First-principles data

crystal & symmetry & case & functional & result \\
\hline
Ca2MoO5 & C2 & -2.25% biaxial strain in the (001) plane & PBEsol & strain-induced change in total energy 6.330 meV atom⁻¹; average in-plane normal stress (+ tensile, − compressive) -2.774 GPa \\
Ge₄S₃SnTe₂ & R3m, #160 & biaxial ε_∥ = +1.6%, (0001) plane & PBEsol & strain-induced change in total energy 3.447 meV atom⁻¹; average in-plane normal stress (+ tensile, − compressive) 1.557 GPa \\
NiW₄ & I4/m, #87 & biaxial ε_∥ = -1%, (001) plane & MACE-MPA-0 (machine-learned potential) & strain-induced change in total energy 2.225 meV atom⁻¹; average in-plane normal stress (+ tensile, − compressive) -2.310 GPa \\
HgMg₄S₅ & I4̄, #82 & +4.5% [110] uniaxial strain, lateral dimensions fixed & CHGNet 0.3.0 (machine-learned potential) & strain-induced change in total energy 8.635 meV atom⁻¹; uniaxial normal stress (compression negative) 2.539 GPa \\
wurtzite CdS & P63mc & -2% biaxial strain in the (10-10) plane & Stillinger-Weber (force field) & strain-induced change in total energy 8.546 meV atom⁻¹; average in-plane normal stress (+ tensile, − compressive) -2.825 GPa \\
Al₈Au & I4/mmm, #139 & biaxial ε_∥ = +0.75%, (100) plane & EAM (force field) & strain-induced change in total energy 0.599 meV atom⁻¹; average in-plane normal stress (+ tensile, − compressive) 0.731 GPa \\
In2Al4P3Sb3 & P3m1 & -1% biaxial strain in the (0001) plane & r²SCAN & strain-induced change in total energy 2.257 meV atom⁻¹; average in-plane normal stress (+ tensile, − compressive) -1.381 GPa \\
MoN₄Ti₂Zr & R3m, #160 & biaxial ε_∥ = -1.5%, (0001) plane & PET-MAD-S 1.6 (machine-learned potential) & strain-induced change in total energy 4.379 meV atom⁻¹; average in-plane normal stress (+ tensile, − compressive) -4.735 GPa \\